Simulation summary

Formula & Theory & Remark & Result \\
\hline
film of tetragonal AgGaSe$_{2}$(110) on tetragonal MgSiAs$_{2}$(110) & r2SCAN+rVV10 & - & interface separation work (W$_{sep}$) 1.34 J/m^2; closest atomic contact across the interface 2.34 Å; dipole-induced energy shift at the interface 0.21 eV \\
Mo(110) on Pd$_{2}$Si(10$\bar{1}$1) (Fe2P type) & r2SCAN+rVV10 & - & work of interfacial separation per unit area 3.67 J/m^2; work of adhesion (lesser of the work of separation and twice the metal surface energy) 3.67 J/m^2; wetting angle 85 deg; interface spacing 1.93 Å \\
two-layer InSiSe$_{3}$ & r2SCAN+rVV10 & this method failed a lab check: work of separation & separation work 0.254 J/m^2 \\
film of tetragonal MnIr(110) on tetragonal Y$_{2}$BiO$_{2}$(101) & r2SCAN+rVV10 & - & interface separation energy 1.89 J/m^2; minimum distance across the interface d$_{min}$ 2.72 Å; interfacial contact potential 1.29 eV \\
film of cubic AlSb(111)B on hexagonal MgTe(10$\bar{1}$0) & r2SCAN+rVV10 & - & interface separation energy 0.76 J/m^2; minimum distance across the interface d$_{min}$ 2.68 Å; dipole-induced potential shift at the interface 0.07 eV \\
film of cubic Laves phase LuIr$_{2}$(100) on orthorhombic As$_{2}$O$_{5}$(100) & r2SCAN+rVV10 & this method failed a lab check: work of separation & interface separation energy 3.91 J/m^2 \\
film of hexagonal BaAg$_{5}$(11$\bar{2}$1) on CsCl-type ErMg(110) & r2SCAN+rVV10 & - & interface separation energy 1.82 J/m^2; minimum distance across the interface d$_{min}$ 2.68 Å; interfacial contact potential -0.49 eV \\
film of olivine-type BeAl$_{2}$O$_{4}$(101) on cubic Si(100) & r2SCAN+rVV10 & - & interface separation energy 1.56 J/m^2; minimum distance across the interface d$_{min}$ 1.69 Å; dipole-induced potential shift at the interface -1.48 eV \\
film of tetragonal HgCdTe$_{2}$(100) [zincblende (110)] on orthorhombic Ag$_{2}$SiO$_{3}$(010) & r2SCAN+rVV10 & - & interface separation energy 1.02 J/m^2; minimum distance across the interface d$_{min}$ 2.14 Å; dipole-induced potential shift at the interface -0.75 eV \\
film of rhombohedral Al$_{4}$C$_{3}$(0001) on rhombohedral NaBiO$_{3}$(0001) & r2SCAN+rVV10 & - & interface separation energy 2.85 J/m^2; minimum distance across the interface d$_{min}$ 1.79 Å; dipole-induced potential shift at the interface -0.24 eV \\
film of hexagonal Hf$_{2}$S(0001) on rhombohedral In$_{5}$Cl$_{9}$(10$\bar{1}$1) & r2SCAN+rVV10 & this method failed a lab check: work of separation & interface separation energy 2.00 J/m^2 \\
film of trigonal La$_{2}$O$_{3}$(0001) on rhombohedral Bi$_{2}$Te$_{2}$S(0001) & r2SCAN+rVV10 & - & interface separation energy 0.29 J/m^2; minimum distance across the interface d$_{min}$ 3.17 Å; dipole-induced potential shift at the interface 0.02 eV \\
Ir(001) on Sr-ended SrSnO3(010) (orthorhombic perovskite structure) & r2SCAN+rVV10 & this method failed a lab check: a work of adhesion's change between two substrates & work of interfacial separation per unit area 1.15 J/m^2; work of adhesion (lesser of the work of separation and twice the metal surface energy) 1.15 J/m^2; wetting angle 132 deg \\
film of rhombohedral HgIn(11$\bar{2}$0) on tetragonal Mo$_{2}$N(001) & r2SCAN+rVV10 & - & interface separation energy 2.02 J/m^2; minimum distance across the interface d$_{min}$ 2.69 Å; interfacial contact potential 0.28 eV \\
Cu(111) on Ta-ended TaB2(0001) (aluminium diboride structure) & r2SCAN+rVV10 & - & work of interfacial separation per unit area 4.46 J/m^2; work of adhesion (lesser of the work of separation and twice the metal surface energy) 3.71 J/m^2; wetting angle 0 deg; interface spacing 2.12 Å \\
film of hexagonal LaCu$_{2}$(10$\bar{1}$0) on cubic ScNiBi(110) & r2SCAN+rVV10 & this method failed a lab check: work of separation & interface separation energy 2.36 J/m^2 \\